DFT results

Li1 Lu2 N8 Na1 O24 in P1 / HSE06 / average volume per atom 17 Å³ per atom